Computed values

- 6-atom Ni cluster on single-layer hexagonal BN, putative global minimum, unreacted with the surface: rev-vdW-DF2 (remark: the same calculation in r2SCAN+rVV10 missed its lab check; a cluster changed between flat and heaped in this method; the flat form isn't level) energy per atom to break the cluster up completely into isolated adatoms on the surface 1.68 eV, dissociation energy for loss of one atom as an isolated adatom 2.16 eV, ΔE per atom relative to bulk metal 2.06 eV, fragmentation energy, N → 4 + 2 atoms, both fragments adsorbed 2.66 eV, fragmentation energy, N → 3 + 3 atoms, both fragments adsorbed 2.76 eV
- a 2-atom Co cluster on bare GaAs(110), lowest form found, including any reaction with the surface: HSE06+D3(BJ)//r²SCAN+rVV10 (remark: the same calculation in r2SCAN+rVV10 missed its lab check; an atom lies within the surface; it reacts with the surface, and a lower structure may well be missing; the program warned about an electronic state) energy per atom to break the cluster up completely into isolated adatoms on the surface 0.44 eV, binding energy per atom relative to free atoms (positive = bound) 2.77 eV
- cluster of 5 Cu atoms on Mo(110), putative global minimum, unreacted with the surface: PBEsol (remark: the same calculation in r2SCAN+rVV10 missed its lab check) energy per atom to break the cluster up completely into isolated adatoms on the surface 0.29 eV, dissociation energy for loss of one atom as an isolated adatom 0.40 eV, ΔE per atom relative to bulk metal 0.04 eV, binding energy per atom relative to free atoms (positive = bound) 4.03 eV, fragmentation energy, N → 3 + 2 atoms, both fragments adsorbed 0.58 eV
- Ag_4 cluster adsorbed on a freestanding MoS2 monolayer with a top-side S vacancy concentration of 1/16, putative global minimum, unreacted with the surface: r²SCAN+rVV10 (remark: this method missed its lab check; each separated part has a vacancy of its own) energy per atom to break the cluster up completely into isolated adatoms on the surface -0.48 eV, dissociation energy for loss of one atom as an isolated adatom -0.50 eV, fragmentation energy, N → 2 + 2 atoms, both fragments adsorbed 0.86 eV
- 2-atom Sb cluster on clean W2N(001) in the tetragonal β-Mo2N structure type, putative global minimum, unreacted with the surface: r²SCAN+rVV10 (remark: this method missed its lab check; the slab's magnetism may be an artefact; the surface is metastable, as it has a lower form) energy per atom to break the cluster up completely into isolated adatoms on the surface -1.15 eV, dissociation energy for loss of one atom as an isolated adatom -2.30 eV, binding energy per atom relative to free atoms (positive = bound) 3.96 eV
- a 4-atom Cu cluster on TiN(111), with a full layer of NH in the places of the next N, lowest form found, unreacted with the surface: r²SCAN+rVV10 (remark: this method missed its lab check; an idealized termination) energy per atom to break the cluster up completely into isolated adatoms on the surface 0.33 eV, dissociation energy for loss of one atom as an isolated adatom 0.29 eV, ΔE per atom relative to bulk metal 1.73 eV, binding energy per atom relative to free atoms (positive = bound) 2.41 eV, fragmentation energy, N → 2 + 2 atoms, both fragments adsorbed 1.13 eV
- W_4 cluster on the clean TiC(100) surface, putative global minimum, unreacted with the surface: RPBE (remark: the same calculation in r2SCAN+rVV10 missed its lab check) energy per atom to break the cluster up completely into isolated adatoms on the surface 1.16 eV, ΔE per atom relative to bulk metal 1.91 eV, binding energy per atom relative to free atoms (positive = bound) 5.74 eV, fragmentation energy, N → 2 + 2 atoms, both fragments adsorbed 3.75 eV
- 2-atom W cluster on bare bixbyite In2O3(111), most stable structure found, including reactions with the surface: HSE06+D3(BJ)//r²SCAN+rVV10 (remark: the same calculation in r2SCAN+rVV10 missed its lab check; it reacts with the surface, and a lower structure may well be missing; the program warned about an electronic state) energy per atom to break the cluster up completely into isolated adatoms on the surface -0.05 eV, binding energy per atom relative to free atoms (positive = bound) 6.60 eV
- a 4-atom Sn cluster on W(110), lowest form found, unreacted with the surface: RPBE (remark: the same calculation in r2SCAN+rVV10 missed its lab check) energy per atom to break the cluster up completely into isolated adatoms on the surface 0.13 eV, dissociation energy for loss of one atom as an isolated adatom 0.16 eV, binding energy per atom relative to free atoms (positive = bound) 4.01 eV, fragmentation energy, N → 2 + 2 atoms, both fragments adsorbed 0.11 eV
- Ta2 adsorbed on single-layer 1T-PtSe2, most stable structure found, including reactions with the surface: PBEsol (remark: the same calculation in r2SCAN+rVV10 missed its lab check; an atom lies within the surface; it reacts with the surface, and a lower structure may well be missing) energy per atom to break the cluster up completely into isolated adatoms on the surface 0.55 eV, ΔE per atom relative to bulk metal 0.50 eV, binding energy per atom relative to free atoms (positive = bound) 8.43 eV
- cluster of 6 Cu atoms on Ru(0001), putative global minimum, unreacted with the surface: PBEsol (remark: the same calculation in r2SCAN+rVV10 missed its lab check) energy per atom to break the cluster up completely into isolated adatoms on the surface 0.32 eV, dissociation energy for loss of one atom as an isolated adatom 0.47 eV, ΔE per atom relative to bulk metal 0.13 eV, binding energy per atom relative to free atoms (positive = bound) 3.94 eV, fragmentation energy, N → 4 + 2 atoms, both fragments adsorbed 0.73 eV, fragmentation energy, N → 3 + 3 atoms, both fragments adsorbed 0.67 eV
- Re_4 on clean α-Al2O3(0001), putative global minimum, unreacted with the surface: HSE06+D3(BJ)//r²SCAN+rVV10 (remark: the same calculation in r2SCAN+rVV10 missed its lab check; the program warned about an electronic state; the flat form isn't level) energy per atom to break the cluster up completely into isolated adatoms on the surface 2.49 eV, binding energy per atom relative to free atoms (positive = bound) 4.06 eV, fragmentation energy, N → 2 + 2 atoms, both fragments adsorbed 3.36 eV
- Mo_3 supported on Si(100)(2×1)-Cl, two Cl per dimer (one on each dimer atom), most stable structure found, including reactions with the surface: rev-vdW-DF2 (remark: the same calculation in r2SCAN+rVV10 missed its lab check; an atom lies within the surface; includes the cost of raising sunken adatoms to the surface; it reacts with the surface, and a lower structure may well be missing) energy per atom to break the cluster up completely into isolated adatoms on the surface 1.42 eV
- Fe_3 cluster supported on a WSe2 monolayer, putative global minimum, unreacted with the surface: rev-vdW-DF2 (remark: the same calculation in r2SCAN+rVV10 missed its lab check; a cluster changed between flat and heaped in this method; the flat form isn't level) energy per atom to break the cluster up completely into isolated adatoms on the surface 0.87 eV, ΔE per atom relative to bulk metal 2.62 eV, binding energy per atom relative to free atoms (positive = bound) 2.41 eV
- a 2-atom Al cluster on Cu(111), lowest form found, unreacted with the surface: PBEsol (remark: the same calculation in r2SCAN+rVV10 missed its lab check) energy per atom to break the cluster up completely into isolated adatoms on the surface 0.15 eV, dissociation energy for loss of one atom as an isolated adatom 0.31 eV, ΔE per atom relative to bulk metal 0.27 eV, binding energy per atom relative to free atoms (positive = bound) 3.54 eV
- 3-atom Rh cluster on bare Si0.5Ge0.5(100), with buckled dimers (p(2×2)), most stable structure found, including reactions with the surface: PBEsol (remark: the same calculation in r2SCAN+rVV10 missed its lab check; an atom lies within the surface; may include a change of the surface itself; it reacts with the surface, and a lower structure may well be missing) energy per atom to break the cluster up completely into isolated adatoms on the surface 0.62 eV